DFT results

LaScCu2O2Te2 in P4mm was studied in HSE06 (remark: doubtful: the cell is unstable against strain in DFT), where its elastic constant C11 equals 152.2 GPa, its elastic constant C12 equals 44.67 GPa, its elastic constant C13 equals 49.94 GPa, its elastic constant C33 equals 104.4 GPa and its elastic constant C44 equals -46.78 GPa.
tetragonal Zn<sub>2</sub>AgGa in P4/mmm, No. 123 was studied in PBEsol (remark: doubtful: the cell is unstable against strain in DFT), where its elastic constant C11 equals 134.1 GPa, its elastic constant C12 equals 62.31 GPa, its elastic constant C13 equals 63.95 GPa, its elastic constant C33 equals 130.8 GPa and its elastic constant C44 equals -24.30 GPa.
Within PET-OMAD-S (machine-learned potential), cubic MgZr<sub>2</sub>In in Fm-3m, No. 225 (remark: doubtful: the cell is unstable against strain in DFT) is found to have an elastic constant C11 of 82.44 GPa, an elastic constant C12 of 87.00 GPa and an elastic constant C44 of 67.62 GPa.
LuNi4Ge in F-43m was studied in PET-OMat-S (machine-learned potential), where its elastic constant C11 equals 172.5 GPa, its elastic constant C12 equals 122.1 GPa and its elastic constant C44 equals -17.87 GPa.
LiCaTeI in R3m was studied in LDA, where its elastic constant C11 equals 24.66 GPa, its elastic constant C12 equals 20.18 GPa, its elastic constant C13 equals 19.18 GPa, its elastic constant C33 equals 27.85 GPa and its elastic constant C44 equals 1.49 GPa.
Within SevenNet-0 (machine-learned potential), CaAgCl3 in P-31m (remark: doubtful: it relaxed to a cell whose proportions differ from the given one's by over 8%) is found to have an elastic constant C11 of 32.66 GPa, an elastic constant C12 of 17.03 GPa, an elastic constant C13 of 3.05 GPa, an elastic constant C33 of 6.36 GPa and an elastic constant C44 of 0.26 GPa.
Pb3Nb2O8 in R-3m was studied in PBEsol (remark: doubtful: the cell is unstable against strain in DFT), where its elastic constant C11 equals 83.00 GPa, its elastic constant C12 equals 59.08 GPa, its elastic constant C13 equals 73.76 GPa, its elastic constant C33 equals 202.9 GPa and its elastic constant C44 equals -13.76 GPa.
Within PET-OMat-S (machine-learned potential), tetragonal TaCu in P4/nmm, No. 129 (remark: doubtful: the cell is unstable against strain in DFT) is found to have an elastic constant C11 of 126.0 GPa, an elastic constant C12 of 206.2 GPa, an elastic constant C13 of 148.3 GPa, an elastic constant C33 of 222.7 GPa and an elastic constant C44 of 64.99 GPa.